Simulation summary

[HSE06 hybrid DFT] m-hafnium oxide, lanthanum incorporated on the hafnium sublattice adjacent to a hydrogen interstitial defect, total spin moment of 0 μB in the 0 charge state and 1 μB in the -1 charge state (remark: one charge is never the lowest (negative U); such energies were too low in their lab check): vertical optical ionization energy, electron to the conduction band, initial charge state -1 = 1.11 eV